Computed values

Al1 H1 O2, neutral O vacancy (3-fold site) in a sheet, supercell of 32 atoms; GGA-PBEsol (remark: doubtful); ionisation energy 5.97 eV